formula	case	method	remark	result
gaseous SnMe3(dmp)	name: (3-dimethylaminopropyl)trimethyltin	binary-encounter-Bethe (BEB) theory on G0W0 levels//ωB97X-D3(BJ)	this method missed its lab check	peak total electron-impact ionization cross section 31.9 Å²
gaseous PtCp2	name: bis(cyclopentadienyl)platinum	binary-encounter-Bethe (BEB) theory on Hartree-Fock orbitals with an ωB97M-V threshold	not checked against measurements	peak total electron-impact ionization cross section 28.4 Å²; electron energy at the peak of the ionization cross section 73 eV
gaseous Pd(OH)(Me-amd)	name: (N,N'-dimethylacetamidinato)(hydroxo)palladium	binary-encounter-Bethe (BEB) theory on Hartree-Fock orbitals with an ωB97M-V threshold	not checked against measurements	peak total electron-impact ionization cross section 20.4 Å²; electron energy at the peak of the ionization cross section 84 eV
gaseous InH3(C2H4)	name: (ethylene)trihydridoindium	binary-encounter-Bethe (BEB) theory on G0W0 levels//ωB97X-D3(BJ)	this method missed its lab check	peak total electron-impact ionization cross section 11.2 Å²
gaseous SnH2(PMe3)	name: dihydrido(trimethylphosphine)tin	binary-encounter-Bethe (BEB) theory on G0W0 levels//ωB97X-D3(BJ)	this method missed its lab check	peak total electron-impact ionization cross section 19.5 Å²
gaseous LuCl	name: lutetium monochloride	binary-encounter-Bethe (BEB) theory on G0W0 levels//ωB97X-D3(BJ)	not checked against measurements	peak total electron-impact ionization cross section 8.99 Å²; electron energy at the peak of the ionization cross section 62 eV
gaseous ReOF4	name: tetrafluorooxorhenium	binary-encounter-Bethe (BEB) theory on G0W0 levels//ωB97X-D3(BJ)	not checked against measurements	peak total electron-impact ionization cross section 10.2 Å²; electron energy at the peak of the ionization cross section 112 eV
gaseous Al(CF3)2	name: bis(trifluoromethyl)aluminium	binary-encounter-Bethe (BEB) theory on Hartree-Fock orbitals with an ωB97M-V threshold	this method missed its lab check	peak total electron-impact ionization cross section 10.8 Å²